First-principles data

Q: What does HSE06 give for orthorhombic Sr4SeS2Te (space group No. 47)?
A: The mean atomic volume is 31 Å3/atom.

Task: estimate the LDA result for tetragonal RbK3O2 (space group No. 115).
Answer: mean atomic volume 20 Å3/atom